Simulation summary

[r2SCAN+rVV10] Sc2Si2N4Se in P2_1: ΔHf = -1.54 eV per atom
[DFT (PBEsol)] CoSi2P3 in Imm2: calculated Eg = 0.00 eV
[HSE06 hybrid DFT] La5P3Te in Cmcm: maximum on-site magnetic moment = 0.08 μB, volume magnetization μ0M = 0.03 T
[r2SCAN meta-GGA] Zr2Co2NiCuIn2 in P-4m2: min(E_non-FM) − EFM = 20 meV per magnetic atom
[r2SCAN+U] Ni2InGaO5 in P-1: maximum on-site magnetic moment = 1.71 μB, volume magnetization μ0M = 0.06 T, min(E_non-FM) − EFM = -49 meV per magnetic atom
[r2SCAN meta-GGA] VNi6Al in P4/mmm: mass per unit volume = 8.21 g/cm3, energy relative to the most stable decomposition products = -10 meV per atom, cohesive energy Ec = 4.87 eV per atom, density of states at the Fermi level = 0.15 per eV per atom
[r2SCAN meta-GGA] CrGa4Ge in C2: ΔHf = 0.02 eV per atom
[HSE06 hybrid DFT] NaLiMgTe2 in P3m1: calculated minimum vertical gap between the valence and conduction bands = 2.79 eV
[r2SCAN meta-GGA] PaNiAg4 in P4/nmm: mass per unit volume = 11.34 g/cm3, energy relative to the most stable decomposition products = 83 meV per atom, cohesive energy Ec = 3.78 eV per atom, density of states at the Fermi level = 0.56 per eV per atom
[r2SCAN+DMFT on the frontier bands at 330 K, paramagnetic] Li2RhO3 in C2/m, bands: r2scan, kelvin: 330: long-lived local moment along one axis from paramagnetic DMFT on the frontier bands = 1 μB
[r2SCAN meta-GGA] Y4Fe3CoB4 in P-42m: ΔHf = -0.33 eV per atom
[r2SCAN meta-GGA] Ba2GeO3 in P63: mean atomic volume = 19.5 A^3/atom